Simulation summary

first intermediate in the aqueous cleavage of the Si-O bond of SiF3-OH by H3PO4, 3 further explicit waters, etchant at 1 mol/L, associative path; at this point: adduct by B3LYP-D4/C-PCM -> Si–O distance to the leaving group 1.673 Å
the second transition state in the aqueous cleavage of the Si-N bond of Si(NHSiH3)2(OH)-NHSiH3 (a cluster model of silicon nitride) by H2F3⁻, 3 further explicit waters, etchant at 1 mol/L, associative path; at this point: Si-N breaks by ωB97M-V/SMD//B3LYP-D4 -> Wiberg bond index of the Si–N bond to the leaving group 0.20, IAO partial charge of the central Si 1.83 e, q<sub>IAO</sub>(leaving N) -0.97 e
the reaction RhCl(CO)2* → RhCl(CO)* + CO* on Rh(111) precovered with 23.8 B per nm², 1.01 nm² cell by harmonic transition-state theory on optB88-vdW//rev-vdW-DF2 (remark: the same calculation in rev-vdW-DF2 missed its lab check on clean surfaces' barriers; the surface itself rearranges; an adsorbed state may be short-lived; it may split as it lands; the layer has a lower arrangement that the search missed; the barrier may be too high, as the path starts above the reactants' lowest state; the layer rearranges into a lower form than its reference; may be too fast, as any rise to the separated fragments isn't counted) -> log10(k<sub>f</sub>/s⁻¹) at 200 °C 5.7, log10(k<sub>f</sub>/s⁻¹) at 300 °C 6.9, log10(k<sub>f</sub>/s⁻¹) at 400 °C 7.8
clean (111) facet of Pt, MoCl5 adsorbed on a full inhibitor layer of bis(dimethylamino)dimethylsilane (bound by SiMe2(NMe2)2 → SiC6H17N2* + ½ H2; 1.2 per nm²), 1.67 nm² cell by rev-vdW-DF2//r2SCAN+rVV10 (remark: not checked against measurements; its electronic state is in doubt) -> E<sub>ads</sub> of the molecule (negative = bound) -3.04 eV
the gas-phase reaction Si(OEt)4 → SiH(OEt)3 + MeCHO by transition-state theory on CCSD(T)//PBE0-D3(BJ) (remark: not checked against measurements) -> log10 of the high-pressure-limit rate constant in s⁻¹ at 200 °C -21.3, log10 of the high-pressure-limit rate constant in s⁻¹ at 300 °C -15.2, log10 of the high-pressure-limit rate constant in s⁻¹ at 400 °C -10.9
reaction CCHC* → CHC* + C* on Ru(0001) precovered with 3.9 CN per nm², 1.02 nm² cell by optB88-vdW//rev-vdW-DF2 (remark: the same calculation in rev-vdW-DF2 missed its lab check on clean surfaces' barriers) -> reverse barrier height, E<sub>b</sub>,rev, from products at infinite separation on the surface 0.85 eV, transition-state energy relative to that on the clean surface, both referenced to the gas phase 0.60 eV
IGZO (P2/m), (H<sub>i</sub> + Li<sub>Zn</sub>) complex, Ga and Zn ordered in rows, charge +1, spin 1/2, about C1 symmetry, nucleus: Ga with 5 O at 1.85 to 2.10 Å, 1.98 Å from the atom with the most spin by DD-PBE0 on HSE06 geometries (remark: the isotropic part lacks core polarization) -> Fermi contact term for ⁶⁹Ga -60.7 MHz, axial hyperfine coupling constant b of ⁶⁹Ga (with A∥ = a + 2b) -0.99 MHz
amorphous In-Ga-Zn oxide (In:Ga:Zn = 3:1:2), O atom (bonded to 2 Ga and 2 Zn; 3.18 Å from the defect) at an O vacancy (charge +2; the missing O was bonded to 2 In and 1 Ga; nearest metals Ga at 2.4 Å, In at 2.6 Å, Ga at 3.2 Å, In at 3.3 Å and Zn at 3.4 Å) by LAK on r2SCAN geometries (remark: such values missed their lab check; a learned potential made the glass) -> ¹⁷O quadrupole coupling C_Q (eQV_zz/h) -2.73 MHz
CoSi2 (Fm-3m), Ta on Si's site by r²SCAN (remark: not checked against measurements) -> relative formation energy of Ta (most stable site = 0) under extreme Co-rich conditions, at which a native defect forms at no energy cost 0.03 eV, relative formation energy of Ta (most stable site = 0) under extreme Si-rich conditions, at which a native defect forms at no energy cost 0.50 eV, defect formation energy relative to the lowest-energy Ta site, with chemical potentials halfway between their extremes 0.26 eV
a-In-Ga-O (cation ratio In:Ga = 1:2), In atom (neighbours O at 2.11, 2.15, 2.21, 2.23, 2.24 and 2.26 Å; nearest metal Ga at 2.96 Å; 4.46 Å from the defect) at an O vacancy holding two H (charge +1; as H2; the missing O was bonded to 4 Ga; nearest metals Ga at 1.9 Å, Ga at 2.2 Å, Ga at 2.3 Å, Ga at 2.3 Å and Ga at 3.3 Å) by r²SCAN (remark: a learned potential made the glass; this form is never the stable one in HSE06) -> s-orbital spin population in the atom's PAW sphere 0.001 electrons, p-electron spin moment of the atom within its PAW sphere 0.001 electrons, d component of the site-projected spin magnetisation (PAW sphere) 0.001 electrons
H⁻ production by DEA to gas-phase AlH(SiH<sub>3</sub>) with Al(SiH<sub>3</sub>) as the neutral fragment by B2GP-PLYP-D3(BJ)//ωB97X-D3(BJ) (remark: not checked against measurements) -> thermochemical threshold E<sub>th</sub>(0 K) 1.63 eV
methylated amorphous SiO2 (a model of SiOCH), with 2.8 Si-CH3 and 1.4 OH per nm², carrying the product of O-H* + Ru(dmbd)(CO)3 → O-Ru(CO)3(dmbd·H)*, reaction Ru(CO)3(dmbd·H)* + H2 → RuH(CO)3* + dmbd·H2, 1.45 nm² cell, gas at 10 Pa by transition-state theory on rev-vdW-DF2//r2SCAN+rVV10 (remark: not checked against measurements; a higher saddle may lie on the way; one patch of a glass that a learned potential made; the slab may have a lower form) -> log10 of the net turnover frequency in s⁻¹ at 150 °C, neglecting competing reactions -8.3, log10 of the net turnover frequency in s⁻¹ at 250 °C, neglecting competing reactions -5.9, log10 of the net turnover frequency in s⁻¹ at 350 °C, neglecting competing reactions -4.4, log10 of the net turnover frequency in s⁻¹ at 450 °C, neglecting competing reactions -3.2